monoclinic AmFrO₈P₂ (space group #12) by r2SCAN shifted to the HSE06 gap -> 589 nm refractive index for polarization 24° off the c-axis 2.14, refractive index along the b axis at 589 nm 2.71, refractive index for 589 nm light polarised at an angle of 30° to the a-axis 2.72
monoclinic C₂H₄O (space group #14) by r2SCAN+rVV10 shifted to the HSE06 gap -> refractive index along the b axis at 589 nm 1.52, refractive index at 589 nm for light polarized nearly perpendicular to the ab plane 1.54, refractive index for 589 nm light polarised at an angle of 10° to the a-axis 1.58
monoclinic Cl₅CoHgK (space group #15) by r2SCAN+U+rVV10 shifted to the HSE06 gap -> index of refraction for 589 nm light polarized perpendicular to the bc-plane 1.84, refractive index along the b axis at 589 nm 1.88, refractive index along the c axis at 589 nm 1.93
orthorhombic AlBa₄Ir₂O₁₀ (space group #36) by r2SCAN shifted to the HSE06 gap -> n (E ∥ a, λ = 589 nm) 1.30, refractive index along the b axis at 589 nm 2.35, refractive index along the c axis at 589 nm 1.89
orthorhombic Ba₃HN₃Si (space group #64) by r2SCAN shifted to the HSE06 gap -> n (E ∥ a, λ = 589 nm) 2.41, refractive index along the b axis at 589 nm 2.55, refractive index along the c axis at 589 nm 2.58
rhombohedral CaO₃Sb (space group #146) by r2SCAN shifted to the HSE06 gap -> ordinary index n_o at 589 nm (E ⊥ c) 2.17, refractive index along the c axis at 589 nm 2.06
monoclinic AgNa₃Pu₂Se₆ (space group #12) by r2SCAN+rVV10 shifted to the HSE06 gap -> refractive index along the b axis at 589 nm 2.17, refractive index for 589 nm light polarised at an angle of 6° to the a-axis 2.21, refractive index at 589 nm for light polarized nearly perpendicular to the ab plane 2.58
orthorhombic AuBaLaO₃ (space group #63) by r2SCAN shifted to the HSE06 gap -> n (E ∥ a, λ = 589 nm) 2.17, refractive index along the b axis at 589 nm 2.08, refractive index along the c axis at 589 nm 2.17
Tl2CuAsO4 (space group P21) by r2SCAN shifted to the HSE06 gap -> 589 nm refractive index for polarization 43° off the c-axis 2.17, refractive index along the b axis at 589 nm 2.25, refractive index for 589 nm light polarised at an angle of 35° to the a-axis 2.26
rhombohedral CmHCl₂ (space group #160) by r2SCAN+rVV10 shifted to the HSE06 gap -> ordinary index n_o at 589 nm (E ⊥ c) 2.05, refractive index along the c axis at 589 nm 1.91
orthorhombic Cl₄LiNaPb (space group #74) by r2SCAN shifted to the HSE06 gap + SOC -> n (E ∥ a, λ = 589 nm) 1.88, refractive index along the b axis at 589 nm 1.89, refractive index along the c axis at 589 nm 1.91
orthorhombic Eu₃GaO₆ (space group #36) by r2SCAN shifted to the HSE06 gap -> n (E ∥ a, λ = 589 nm) 2.13, refractive index along the b axis at 589 nm 2.07, refractive index along the c axis at 589 nm 2.14
triclinic H₂KO₄P (space group #2) by r2SCAN shifted to the HSE06 gap -> refractive index for 589 nm light polarised at an angle of 27° to the a-axis 1.49, 589 nm refractive index for polarization 46° off the c-axis 1.52, 589 nm refractive index for polarization 44° off the c-axis 1.55
monoclinic CuF₆KNa₂ (space group #14) by r2SCAN shifted to the HSE06 gap -> refractive index for 589 nm light polarised at an angle of 3° to the a-axis 1.52, refractive index along the b axis at 589 nm 1.52, refractive index at 589 nm for light polarized nearly perpendicular to the ab plane 1.53
Zn2BeCl6 (space group C2/c) by r2SCAN+rVV10 shifted to the HSE06 gap -> 589 nm refractive index for polarization 53° off the c-axis 1.72, refractive index along the b axis at 589 nm 1.74, refractive index for 589 nm light polarised at an angle of 28° to the a-axis 1.75
orthorhombic BaBi₂CaCd (space group #36) by r2SCAN+rVV10 shifted to the HSE06 gap -> n (E ∥ a, λ = 589 nm) 4.81, refractive index along the b axis at 589 nm 4.80, refractive index along the c axis at 589 nm 4.94
SrMgBiF (space group P4/nmm) by r2SCAN shifted to the HSE06 gap + SOC -> ordinary index n_o at 589 nm (E ⊥ c) 3.58, refractive index along the c axis at 589 nm 3.16
RbTl2MoCl8 (space group P2/m) by r2SCAN+U+rVV10 shifted to the HSE06 gap -> refractive index along the c axis at 589 nm 1.14, index of refraction for 589 nm light polarized perpendicular to the bc-plane 2.25, refractive index along the b axis at 589 nm 2.54
monoclinic Br₆MnTl (space group #12) by r2SCAN+U+rVV10 shifted to the HSE06 gap -> refractive index along the b axis at 589 nm 1.87, refractive index for 589 nm light polarised at an angle of 51° to the a-axis 2.89, 589 nm refractive index for polarization 32° off the c-axis 2.98
C4H7N3O2S (space group P2/c) by r2SCAN+rVV10 shifted to the HSE06 gap -> refractive index along the b axis at 589 nm 1.71, refractive index for 589 nm light polarised at an angle of 47° to the a-axis 1.95, 589 nm refractive index for polarization 39° off the c-axis 2.04
LaNb7O12 (space group P21/c) by r2SCAN shifted to the HSE06 gap -> refractive index along the b axis at 589 nm 3.30, 589 nm refractive index for polarization 24° off the c-axis 3.43, refractive index for 589 nm light polarised at an angle of 38° to the a-axis 3.77
Li2BaSe2 (space group I4/mmm) by r2SCAN shifted to the HSE06 gap -> ordinary index n_o at 589 nm (E ⊥ c) 2.35, refractive index along the c axis at 589 nm 2.37
trigonal AgPt₂Se₃ (space group #164) by r2SCAN shifted to the HSE06 gap -> ordinary index n_o at 589 nm (E ⊥ c) 3.61, refractive index along the c axis at 589 nm 4.05
rhombohedral CrNa₄Rh₃S₈ (space group #166) by r2SCAN shifted to the HSE06 gap -> ordinary index n_o at 589 nm (E ⊥ c) 3.39, refractive index along the c axis at 589 nm 2.79